r2SCAN predicts that WC-type ZrSe [P-6m2] has a volume-normalized absorption cross-section of a small spherical particle in water, averaged over λ = 400–700 nm of 14.1 μm² per μm³.
r2SCAN predicts that ScNi4P3 (scandium nickel phosphide) [Pnma] (wavelength: 633, thickness: 10) has a volume-normalized absorption cross-section of a small spherical particle in water, averaged over λ = 400–700 nm of 16.9 μm² per μm³, a volume-normalized absorption cross-section of a small spherical particle in water, averaged over λ = 700–1350 nm of 5.6 μm² per μm³ and a mean interband contribution to Im ε between 800 and 2500 nm of 37.2.
r²SCAN+rVV10 gives 1T-hafnium ditelluride a volume-normalized absorption cross-section of a small spherical particle in water, averaged over λ = 400–700 nm of 19.4 μm² per μm³.
PBEsol gives Ta2Ru [I4/mmm] (wavelength: 633, thickness: 10) a volume-normalized absorption cross-section of a small spherical particle in water, averaged over λ = 400–700 nm of 8.3 μm² per μm³, a volume-normalized absorption cross-section of a small spherical particle in water, averaged over λ = 700–1350 nm of 4.8 μm² per μm³ and a mean interband contribution to Im ε between 800 and 2500 nm of 42.0.
r2SCAN gives intermetallic ScCoSn [Pnma] a volume-normalized absorption cross-section of a small spherical particle in water, averaged over λ = 400–700 nm of 14.6 μm² per μm³.
r2SCAN predicts that orthorhombic TiNiSi [Pnma] has a volume-normalized absorption cross-section of a small spherical particle in water, averaged over λ = 400–700 nm of 14.3 μm² per μm³.
PBEsol gives intermetallic La5Sn2Bi2 [Cmce] (wavelength: 633, thickness: 10) a volume-normalized absorption cross-section of a small spherical particle in water, averaged over λ = 400–700 nm of 14.1 μm² per μm³, a volume-normalized absorption cross-section of a small spherical particle in water, averaged over λ = 700–1350 nm of 5.9 μm² per μm³ and a mean interband contribution to Im ε between 800 and 2500 nm of 19.8.